DFT results

NaCaSiO3(OH) (space group P21) by DFT-r2SCAN => high-frequency edge of the phonon DOS 2645 cm⁻¹, highest LO phonon frequency at Γ 2645 cm⁻¹, average phonon frequency ⟨ω⟩ 553 cm⁻¹, Debye temperature from the first moment of the phonon density of states 1060 K, maximum phonon gap 1092 cm⁻¹, zero-point vibrational energy (ZPVE) 102.8 meV per atom
tetragonal HfSnO4 (space group I41md) by DFT-r2SCAN => high-frequency edge of the phonon DOS 788 cm⁻¹, average phonon frequency ⟨ω⟩ 363 cm⁻¹, Debye temperature from the first moment of the phonon density of states 696 K, maximum phonon gap 16 cm⁻¹, zero-point vibrational energy (ZPVE) 67.4 meV per atom, cV(298 K) 0.314 J g⁻¹ K⁻¹
chalcopyrite CuInS2 by DFT-r2SCAN => high-frequency edge of the phonon DOS 339 cm⁻¹, highest LO phonon frequency at Γ 339 cm⁻¹, average phonon frequency ⟨ω⟩ 190 cm⁻¹, Debye temperature from the first moment of the phonon density of states 364 K, maximum phonon gap 77 cm⁻¹, zero-point vibrational energy (ZPVE) 35.3 meV per atom [experiment: Debye temperature 264 K (chalcopyrite)]
Ba3SrO4 (space group Cmmm) by DFT-r2SCAN => high-frequency edge of the phonon DOS 423 cm⁻¹, highest LO phonon frequency at Γ 423 cm⁻¹, average phonon frequency ⟨ω⟩ 171 cm⁻¹, Debye temperature from the first moment of the phonon density of states 328 K, maximum phonon gap 0 cm⁻¹, zero-point vibrational energy (ZPVE) 31.8 meV per atom
rhombohedral ordered Ta0.5Nb0.5VO3 (space group R3) by r2SCAN+U => high-frequency edge of the phonon DOS 681 cm⁻¹, highest LO phonon frequency at Γ 681 cm⁻¹, average phonon frequency ⟨ω⟩ 349 cm⁻¹, Debye temperature from the first moment of the phonon density of states 670 K, maximum phonon gap 40 cm⁻¹, zero-point vibrational energy (ZPVE) 65.0 meV per atom
NiMnTeO6 (space group P42nm) by r2SCAN+U => high-frequency edge of the phonon DOS 761 cm⁻¹, average phonon frequency ⟨ω⟩ 411 cm⁻¹, Debye temperature from the first moment of the phonon density of states 788 K, maximum phonon gap 66 cm⁻¹, zero-point vibrational energy (ZPVE) 76.4 meV per atom, cV(298 K) 0.476 J g⁻¹ K⁻¹
Rb5(HF2)F4·2H2O (space group Pccn) by DFT-r2SCAN => high-frequency edge of the phonon DOS 3193 cm⁻¹, highest LO phonon frequency at Γ 3193 cm⁻¹, average phonon frequency ⟨ω⟩ 577 cm⁻¹, Debye temperature from the first moment of the phonon density of states 1107 K, maximum phonon gap 1429 cm⁻¹, zero-point vibrational energy (ZPVE) 107.3 meV per atom
orthorhombic Na2DyMoO4(PO4) (space group Ibca) by DFT-r2SCAN => high-frequency edge of the phonon DOS 1153 cm⁻¹
HfRh3B (space group Pm-3m) by DFT-r2SCAN (remark: may be too low, without LO-TO splitting) => high-frequency edge of the phonon DOS 703 cm⁻¹
tetragonal Cs2CdBr2Cl2 (space group I4/mmm) by r2SCAN+rVV10 => high-frequency edge of the phonon DOS 258 cm⁻¹, highest LO phonon frequency at Γ 250 cm⁻¹, average phonon frequency ⟨ω⟩ 96 cm⁻¹, Debye temperature from the first moment of the phonon density of states 183 K, maximum phonon gap 10 cm⁻¹, zero-point vibrational energy (ZPVE) 17.8 meV per atom
orthorhombic ZnCrTiS4 (space group Imma) by DFT-r2SCAN (remark: may be too low, without LO-TO splitting) => high-frequency edge of the phonon DOS 407 cm⁻¹
monoclinic Ta2O5 (space group C2/m) by r2SCAN+rVV10 => high-frequency edge of the phonon DOS 1033 cm⁻¹, highest LO phonon frequency at Γ 1016 cm⁻¹, average phonon frequency ⟨ω⟩ 367 cm⁻¹, Debye temperature from the first moment of the phonon density of states 704 K, maximum phonon gap 0 cm⁻¹, zero-point vibrational energy (ZPVE) 68.3 meV per atom
CaRh2O4 (space group Pnma) by DFT-r2SCAN => high-frequency edge of the phonon DOS 668 cm⁻¹, highest LO phonon frequency at Γ 668 cm⁻¹, average phonon frequency ⟨ω⟩ 376 cm⁻¹, Debye temperature from the first moment of the phonon density of states 722 K, maximum phonon gap 50 cm⁻¹, zero-point vibrational energy (ZPVE) 70.0 meV per atom
tetragonal AgAuGa2Se4 (space group I-4) by r2SCAN+rVV10 (remark: has imaginary modes; may be too low, without LO-TO splitting) => high-frequency edge of the phonon DOS 256 cm⁻¹
monoclinic Sr2HfIrO6 (space group C2/m) by DFT-r2SCAN (remark: has imaginary modes; may be too low, without LO-TO splitting) => high-frequency edge of the phonon DOS 831 cm⁻¹
orthorhombic CuScGeTe3 (space group Cmcm) by r2SCAN+rVV10 (remark: has imaginary modes; may be too low, without LO-TO splitting) => high-frequency edge of the phonon DOS 245 cm⁻¹